Simulation summary

| Formula | Case | Theory | Remark | Result |
|---|---|---|---|---|
| the reaction CCCCC* → CCCC* + C* on Mo(110) | - | RPBE//rev-vdW-DF2 | not checked against measurements | ΔE_r (each adsorbed species calculated separately) -0.59 eV |
| Cu₂O(100) model of the Cu native oxide, with 5.6 bridging OH sites per nm² | reaction O-H* + Hf(OtBu)4 → O-Hf(OtBu)3* + tBuOH (Hf(OtBu)4 = tetrakis(tert-butoxo)hafnium), in-plane cell area 1.43 nm² | rev-vdW-DF2//r2SCAN+rVV10 | not checked against measurements | reaction energy from the separated reactants to the adsorbed products -1.34 eV; overall reaction energy, separated reactants to separated products -0.72 eV; reaction energy from the separated reactants to the separated products, with the surface annealed -0.94 eV; product desorption energy 0.63 eV |
| amorphous HfO₂ with 6.7 OH per 100 Å² of surface | reaction O-H* + HfCp2Me2 → O-Hf(C5H5)2Me* + CH4 (HfCp2Me2 = bis(cyclopentadienyl)dimethylhafnium) at a full inhibitor layer of butanethiol (bound by BuSH + OH* → C4H9S* + H2O; 3.3 per nm²), in-plane cell area 1.19 nm² | ωB97M-V//r2SCAN+rVV10 | not checked against measurements; a surface atom is drawn up, over an unknown barrier; one patch of a glass that a learned potential made; the separated products may be too high | overall reaction energy, separated reactants to separated products -0.58 eV |
| dissociation step *CHCHCHCCHCH → *CHCHCHC + *C₂H₂ on the (10-11) facet of Ru | - | r2SCAN+rVV10//rev-vdW-DF2 | not checked against measurements | ΔE_r (each adsorbed species calculated separately) -0.66 eV |
| RhCl(PF₃)₂* + SiCl₃* → Rh(PF₃)₂* + SiCl₄* on Si-terminated RhSi(011) (MnP-type, b < a < c) | - | RPBE//rev-vdW-DF2 | this method puts whole depositions too far uphill | ΔE_r (each adsorbed species calculated separately) 0.50 eV |
| protonation of adsorbed acac by CH₃OH* to form Hacac* and CH₃O* on Pt(111) | Hacac: acetylacetone (enol), acac: acetylacetonate | rev-vdW-DF2 | not checked against measurements | ΔE_r (each adsorbed species calculated separately) 0.20 eV |
| the reaction cyclo[CH(SiH)CHCHCHCH]* → (Cp)* + SiH* on Si-terminated NiSi2(111) | - | optB88-vdW//rev-vdW-DF2 | not checked against measurements | ΔE_r (each adsorbed species calculated separately) 0.19 eV |
| reaction Al(C₂H₅)₃* + ScBr₃* → Al(C₂H₅)₃Br* + ScBr₂* on the Al/Sc-terminated Al₃Sc(111) surface | - | RPBE//rev-vdW-DF2 | this method puts whole depositions too far uphill | ΔE_r (each adsorbed species calculated separately) 0.85 eV |
| bare C54-TiSi2(001) | reaction Ru(acac)2(CO)2 → C12H13O6Ru* + H* (by C-H scission; Ru(acac)2(CO)2 = bis(acetylacetonato)dicarbonylruthenium), 1.57 nm² cell | optB88-vdW//r2SCAN+rVV10 | not checked against measurements; the slab has a lower form | reaction energy from the separated reactants to the adsorbed products -2.70 eV |
| clean (110) surface of tungsten | reaction Hf(NMe2)4 → C8H23HfN4* + H* (by C-H scission; Hf(NMe2)4 = tetrakis(dimethylamido)hafnium) at a full inhibitor layer of 2,2,6,6-tetramethyl-3,5-heptanedione (enol) (bound by Hthd → C11H19O2* + ½ H2; 1.3 per nm²), in-plane cell area 1.48 nm² | rev-vdW-DF2//r2SCAN+rVV10 | not checked against measurements; other bonds change too | reaction energy from the separated reactants to the adsorbed products -0.43 eV |
| amorphous SiO₂ with 4.1 OH per 100 Å² of surface | reaction O-H* + Ge2H6 → O-GeH3* + GeH4, in-plane cell area 1.45 nm² | r2SCAN+rVV10 | not checked against measurements; one patch of a glass that a learned potential made; the slab has a lower form | reaction energy from the separated reactants to the adsorbed products -0.42 eV; overall reaction energy, separated reactants to separated products -0.10 eV; product desorption energy 0.32 eV |
| Si(100)-(2×1):H with one H per dimer atom | reaction Si-H* + AsH3 → Si-AsH2* + H2, in-plane cell area 1.18 nm² | rev-vdW-DF2//r2SCAN+rVV10 | not checked against measurements | reaction energy from the separated reactants to the adsorbed products -0.47 eV; overall reaction energy, separated reactants to separated products -0.44 eV; product desorption energy 0.03 eV |
| dissociation of adsorbed 1,3-cyclohexadiene into adsorbed cyclo[CH₂CHCHCHCHCH] and adsorbed H on Rh(211) | chd: 1,3-cyclohexadiene | r2SCAN+rVV10//rev-vdW-DF2 | not checked against measurements; the slab's lower magnetic state isn't used | ΔE_r (each adsorbed species calculated separately) -0.40 eV |
| Si₂N₂O (amorphous) | reaction Si-N + H2 → Si-H + H-N of one molecule with one Si-N bond, lowest among the bonds of this kind examined | rev-vdW-DF2 on r2SCAN+rVV10 geometries | the same calculation in r2SCAN+rVV10 missed its lab check on reaction energies; a learned potential made the glass | overall reaction energy from the free gas molecule and guest-free glass to the product (negative if downhill) -0.43 eV |
| clean (111) surface of copper | reaction AlCl3 → AlCl2* + Cl*, in-plane cell area 0.88 nm² | r2SCAN+rVV10 | not checked against measurements | reaction energy from the separated reactants to the adsorbed products -1.57 eV |
| splitting of adsorbed CH₂NH into adsorbed CH₂N and one hydrogen adatom on the silicon-terminated (210) face of TiSi (axis lengths b < c < a) | - | RPBE//rev-vdW-DF2 | not checked against measurements | ΔE_r (each adsorbed species calculated separately) -0.26 eV |
| amorphous Al₂O₃ with 7.2 OH per 100 Å² of surface | reaction BuCCH → C6H9* + H* (by C-H scission; BuCCH = 1-hexyne), in-plane cell area 1.11 nm² | rev-vdW-DF2//r2SCAN+rVV10 | not checked against measurements; one patch of a glass that a learned potential made; the slab has a lower form | reaction energy from the separated reactants to the adsorbed products -0.17 eV |
| reaction Ta(N(CH3)2)2* → Ta(CH3NCH2)(N(CH3)2)* + H* on N-terminated ε-TaN(10-11) | - | optB88-vdW//rev-vdW-DF2 | this method puts whole depositions too far uphill | ΔE_r (each adsorbed species calculated separately) -0.97 eV |
| amorphous InGaZnO4 | reaction Ga-O + H2 → Ga-H + H-O of one molecule with one Ga-O bond, mean over 3 typical bonds | rev-vdW-DF2 on r2SCAN+rVV10 geometries | the same calculation in r2SCAN+rVV10 missed its lab check on reaction energies; a learned potential made the glass; the search is unsure in glasses with a metal; reducing the cations instead may be far more favourable; at some sites the attacked bond doesn't fully break | overall reaction energy from the free gas molecule and guest-free glass to the product (negative if downhill) 0.99 eV |
| reaction Co(CH3CH(CH2)CH3)Cl* + H* → CoCl* + CH3CH(CH3)CH3* on Al/Co-terminated CoAl(110) | - | rev-vdW-DF2 | this method puts whole depositions too far uphill; the program warned about an electronic state | ΔE_r (each adsorbed species calculated separately) -0.17 eV |
| decomposition of surface-bound AlHF to surface-bound AlH and fluorine adatom on Ir(111) | - | RPBE//rev-vdW-DF2 | this method puts whole depositions too far uphill; a bond is so stretched that an adsorbate may be little more than its pieces | ΔE_r (each adsorbed species calculated separately) 2.51 eV |
| decomposition of adsorbed MoO₂Cl₂ to adsorbed MoOCl₂ and adsorbed O on the silicon-terminated (10-11) face of hexagonal MoSi₂ | - | optB88-vdW//rev-vdW-DF2 | this method puts whole depositions too far uphill | ΔE_r (each adsorbed species calculated separately) -0.51 eV |
| decomposition of surface-bound CoH(PF₃) to surface-bound Co(PF₃) and hydrogen adatom on Co(0001) | - | optB88-vdW//rev-vdW-DF2 | this method puts whole depositions too far uphill; a ligand is bound by another atom than usual; a bond is so stretched that an adsorbate may be little more than its pieces | ΔE_r (each adsorbed species calculated separately) -0.16 eV |
| CH₃O* → CH₃* + O* on the Si-terminated tetragonal WSi₂(112) surface | - | RPBE//rev-vdW-DF2 | not checked against measurements; the surface itself rearranges | ΔE_r (each adsorbed species calculated separately) -0.87 eV |
| amorphous Si₃N₄ with surface densities of 4.3 NH₂ and 4.3 NH per nm² | reaction N-H* + SiMe2(C2H4CF3)(NMe2) → N-SiMe2(C2H4CF3)* + HNMe2 (SiMe2(C2H4CF3)(NMe2) = (dimethylamino)dimethyl(3,3,3-trifluoropropyl)silane), in-plane cell area 1.16 nm² | optB88-vdW//r2SCAN+rVV10 | not checked against measurements; its edge-sharing tetrahedra may be unusually reactive; one patch of a glass that a learned potential made; the slab has a lower form | reaction energy from the separated reactants to the adsorbed products -1.15 eV; overall reaction energy, separated reactants to separated products -0.68 eV; product desorption energy 0.47 eV |
| bare TiN(100) | reaction HfCp2Cl2 → Hf(C5H5)Cl2* + C5H5* (HfCp2Cl2 = dichlorobis(cyclopentadienyl)hafnium), 1.16 nm² cell | RPBE//r2SCAN+rVV10 | not checked against measurements | ΔE, separated reactants → adsorbed products, annealed surface 0.50 eV |
| otherwise clean Si(001)-2×1 with one Ge atom occupying the closest equivalent top site that is not bonded to the site | reaction SiH2Cl* → SiH2* + Cl* (decomposition of an adsorbed fragment; the group's Cl moves to a surface Si atom that is three or more bonds from its site, and its Si atom bonds to a surface Si atom that is two bonds from its site) at the two atoms of one dimer (Si-SiH2Cl and Si-Cl), in-plane supercell area 2.36 nm² | rev-vdW-DF2//r2SCAN+rVV10 | not checked against measurements | ΔE_r to the product at the lowest-energy site found -0.82 eV |
| CHNH(a) → HCN(a) + H(a) on CoSi(100)-Co/Si | - | r2SCAN+rVV10//rev-vdW-DF2 | not checked against measurements; the slab's lower magnetic state isn't used | ΔE_r (each adsorbed species calculated separately) 0.51 eV |
| reaction H2* → 2 H* on Ru/Si-terminated CsCl-type RuSi(110) | - | rev-vdW-DF2 | not checked against measurements | ΔE_r (each adsorbed species calculated separately) -0.10 eV |
| the reaction SiI* → I* + Si* on Si-terminated TaSi2(10-12) | - | RPBE//rev-vdW-DF2 | not checked against measurements; the surface itself rearranges | ΔE_r (each adsorbed species calculated separately) -0.03 eV |
| amorphous WO₃ with 4.1 OH/nm² (model of the native oxide on W) | reaction hexyne → C6H9* + H* (by C-H scission; hexyne = 3-hexyne), in-plane cell area 1.46 nm² | r2SCAN+rVV10 | not checked against measurements; one patch of a glass that a learned potential made | reaction energy from the separated reactants to the adsorbed products 0.55 eV |
| hydroxylated monoclinic ZrO₂(-111) facet bearing 4.5 bridging OH groups per square nanometer | reaction C4H12NSi* + H2O → C4H13NOSi + H* at a full inhibitor layer of bis(dimethylamino)dimethylsilane (bound by SiMe2(NMe2)2 + H* → SiC4H12N* + C2H7N; 2.3 per nm²), in-plane cell area 1.33 nm² | optB88-vdW//r2SCAN+rVV10 | r2SCAN+rVV10 missed its lab check on layers' densities and losses | reaction energy from the separated reactants to the adsorbed products 0.10 eV; overall reaction energy, separated reactants to separated products 1.29 eV; reaction energy from the separated reactants to the separated products, with the surface annealed 1.13 eV; product desorption energy 1.19 eV |